DFT results

Within LDA on rescaled PBEsol geometries, the step along [001] on the (110) surface of WSi2 (C11b structure, unreconstructed, one layer high) (remark: not checked against measurements; fitted to a few narrow terraces) is found to have a prefactor A of the repulsive energy per unit length A/w² between steps a distance w apart of 805 meV Å. Within PBEsol ΔSCF on r2SCAN+rVV10 geometries, a C atom (bonded to H and 2 C, and to Ti of the surface; one of 2 alike) of intact adsorbed MgCp2 on bare, unpassivated (101) surface of the anatase polymorph of TiO₂ (adsorbed at a surface density of 0.86 × 10¹⁴ per cm²) (remark: not checked against measurements; partly dissociated, with a bond stretched by over 18%) is found to have a C 1s BE shift from Cp2Mg vapor (reference atom: C bonded to H, 2 C and Mg) of -1.34 eV.